Simulation summary

When tetragonal TiMn4Co5 (space group P4/mmm) is calculated with DFT-PBE, the net spin moment is 1.72 μB/atom.